DFT results

formula; method; shortest bond from adsorbate C to surface Co [Å]; shortest bond from adsorbate N to surface Co [Å]; shortest bond from adsorbate O to surface Co [Å]; longest C-N bond length within the adsorbate [Å]; C-C bond length within the adsorbate [Å]; C-O bond length within the adsorbate [Å]
Co(0001) with adsorbed CH3N(CH)CHCH(O)N(CH3)CH3; rev-vdW-DF2; 1.88; 2.06; 1.90; 1.52; 1.54; 1.37